{"compound": "MgNb4VO12", "space_group": "P1", "method": "r2SCAN+U", "conduction-band effective mass [m_0]": 1.60}